Calculated properties

At the HSE06 level, an O atom (bonded to 3 Al at 1.70 to 1.95 Å; 3.8 Å from the defect's centre; 2.8 Å into the amorphous Al2O3 from the interface) at interstitial H (charge -1; 0.9 Å into the Si from the interface) in a stack of Al2O3 on Si(001) (remark: one small model of the interface) shows an IAO atomic charge of oxygen in the electronic ground state of -0.95 e.
At the HSE06 level, an O atom (bonded to 2 Si at 1.62 to 1.70 Å and 1 Hf at 2.42 Å; 2.5 Å from the defect's centre; 0.9 Å into the amorphous SiO2 from the SiO2/HfO2 interface nearest the channel's upper face) at an O vacancy (charge 0; 1.6 Å into the amorphous SiO2 from the SiO2/HfO2 interface nearest the channel's upper face) in a stack of HfO2/SiO2 gate stack on Si(001) (remark: one small model of the interface) shows an IAO atomic charge of oxygen in the electronic ground state of -0.88 e.